First-principles data

Formula	Symmetry	System	Functional	Smallest-magnitude principal value of the ¹³C hyperfine tensor [MHz]	A(¹³C) principal value (second largest in magnitude) [MHz]	Principal ¹³C hyperfine coupling constant of largest magnitude [MHz]	Core contribution to A_iso(¹³C) [MHz]
C	Fd-3m	O on C's site next to Sn on C's site, charge -1, spin 1/2, about C1 symmetry, nucleus: C with 4 C at 1.48 to 1.56 Å, 1.48 Å from the atom with the most spin	HSE06	-20.9	-25.4	-26.8	2.45